formula, method, remark, result, experimental value
"titanium disilicide (111) (Fddd)/trigonal SrMg2As2 (0001) stack, lattice match 4", r²SCAN+rVV10 with HSE06 band edges, this method failed a lab check: a barrier's change between two metals on one substrate, n-SBH 0.807 eV; p-SBH 1.05 eV, -
B1 lanthanum bismuthide (100)/orthorhombic Si2CN4 (100) stack, r²SCAN+rVV10 with HSE06 band edges, this method failed a lab check: a barrier's change between two metals on one substrate, n-SBH 2.99 eV; p-SBH 2.78 eV, -
hexagonal Nb3S4 (10-10)/orthorhombic calcium stannate (001) stack, r²SCAN+rVV10 with HSE06 band edges, this method failed a lab check: a barrier's change between two metals on one substrate, n-SBH 0.253 eV; p-SBH 3.95 eV, -
3C-Ag (111)/trigonal samarium oxysulfide (0001) stack, r²SCAN+rVV10 with HSE06 band edges, this method failed a lab check: a barrier's change between two metals on one substrate; 4f levels left out, n-SBH 1.46 eV; p-SBH 2.48 eV, -
lead (111)–K-terminated potassium magnesium fluoride (001) (cubic perovskite structure) interface, r²SCAN+rVV10 with HSE06 band edges, -, n-SBH 4.93 eV, -
face-centered cubic gold (111)/NaCl-type potassium hydride (100) stack, r²SCAN+rVV10 with HSE06 band edges, this method failed a lab check: a barrier's change between two metals on one substrate, n-SBH 2.54 eV; p-SBH 1.96 eV, -
rhombohedral antimony (0001)/layered lithium niobite (0001) stack, r²SCAN+rVV10 with HSE06 band edges, this method failed a lab check: a barrier's change between two metals on one substrate, n-SBH 2.18 eV; p-SBH 0.181 eV, -
Im-3m Fe(110) on Immm CsS(011), r²SCAN+rVV10 with HSE06 band edges, this method failed a lab check: a barrier's change between two metals on one substrate, n-SBH 2.56 eV; p-SBH 0.142 eV, -
Pnma SrRuO3(010) on Pm-3m SrTiO3(100), r²SCAN+rVV10 with HSE06 band edges, this method failed a lab check: a barrier's change between two metals on one substrate, n-SBH 0.998 eV; p-SBH 2.34 eV, "SrRuO3 on SrTiO3: Schottky barrier for electrons = 1.28 eV ((001) face, Nb-doped substrate, SrO-terminated interface, epitaxial SrRuO3 film, local barrier, BEEM)"
cubic BaNbO3 (110)/orthorhombic calcium bromide (010) stack, r²SCAN+rVV10 with HSE06 band edges, this method failed a lab check: a barrier's change between two metals on one substrate, n-SBH 1.66 eV; p-SBH 4.22 eV, -
I4/mmm TiAl3(001) on F-43m ZnSe(110), r²SCAN+rVV10 with HSE06 band edges, this method failed a lab check: a barrier's change between two metals on one substrate, n-SBH 0.554 eV; p-SBH 1.79 eV, -
Cd2SeTe (001)/yttrium arsenide interface, r²SCAN with HSE06 band edges, this method failed a lab check: a barrier's change between two contacts on one III–V crystal; this method failed a lab check: a barrier's change between two nitrides or other such compounds on Si or Ge, n-SBH -0.198 eV; p-SBH 1.29 eV, -
nickel (111)–Sr-terminated strontium hafnate (010) (orthorhombic perovskite structure) interface, r²SCAN+rVV10 with HSE06 band edges, -, n-SBH 2.61 eV, -
zinc selenide (110)/bismuth interface, r²SCAN with HSE06 band edges, this method failed a lab check: a barrier's change between two contacts on one III–V crystal; this method failed a lab check: a barrier's change between two nitrides or other such compounds on Si or Ge, n-SBH 0.625 eV; p-SBH 1.67 eV, "Bi on ZnSe: Schottky barrier for electrons = 1.14 eV (300 K, n-type, highest reported value)"
Fm-3m Al(110) on R3m CsGeI3(11-20), r²SCAN+rVV10 with HSE06 band edges, this method failed a lab check: a barrier's change between two metals on one substrate, n-SBH -0.0718 eV; p-SBH 1.14 eV, -
hexagonal tantalum disilicide (0001)/cubic cadmium selenide (110) stack, r²SCAN+rVV10 with HSE06 band edges, this method failed a lab check: a barrier's change between two metals on one substrate, n-SBH -0.0843 eV; p-SBH 1.47 eV, -